Crystal & System & Theory & Remark & ε(+1/0) relative to the valence band maximum of bixbyite In2O3 [eV] & Transition level below conduction band of bixbyite In2O3 (+1/0) [eV] & +1/0 CTL referenced to the VBM of amorphous Al2O3 [eV] & Conduction band minimum of amorphous Al2O3 minus the (+1/0) charge transition level [eV] \\
\hline
interstitial hydrogen near the interface between amorphous Al2O3 and bixbyite In2O3(001) & 2.6 Å into the bixbyite In2O3 from interface 2, bonded to 1 O at charge +1, bonded to 1 Al + 1 In at charge -1 & HSE06 & one site in one model; one charge is only metastable; this method missed its lab check & 5.40 & -2.80 & 4.96 & 0.47 \\